Simulation summary

Task: estimate the LDA result for a bilayer of GaSe-type GaInTe2 (Te-Ga-In-Te from the bottom) on GaSe-type GaInTe2 (Te-In-Ga-Te from the bottom) sliding from AbbA BccB to AbbA CaaC stacking (sites lettered from the bottom, anions in capitals) (remark: not checked against measurements).
Answer: 2D elastic constant C11 of one layer 55.7 N/m and 2D elastic constant C12 of one layer 13.8 N/m